Computed values

PbSbSe2I (C2/m, No. 12) was studied in DFT-PBEsol, where its effective mass of electrons equals 0.23 m_0.

Ru2Rh3Ag3 (Pmm2, No. 25) was studied in HSE12, where its calculated electronic band gap equals 0.0 eV.

Ni5Cu4Sn2Sb (P3m1, No. 156) was studied in vdW-DF (remark: doubtful: it includes the strain energy of another functional's geometry), where its E_form equals 0.2 eV per atom.

Within MACE-MPA-0 (machine-learned potential), Mn3Fe4Co (P2/m, No. 10) (pressurized to 5 GPa) is found to have a volume per atom of 11 A^3/atom.

Bi2S2ICl (P3m1) was studied in DFT (LDA), where its harmonic average of the effective mass of holes over crystal directions equals 1.667 m_0.

Ca2PdRh3Ge2P2 (C2) was studied in DFT-HSE06, where its calculated electronic band gap equals 0.0 eV.

CsLaSi2O6 (P4/mmm, No. 123) was studied in vdW-DF-cx, where its calculated electronic band gap equals 1.3 eV.

Ag2GeTe3 (Cmc21, No. 36) was studied in SCAN0, where its calculated minimum direct band gap equals 1.417 eV.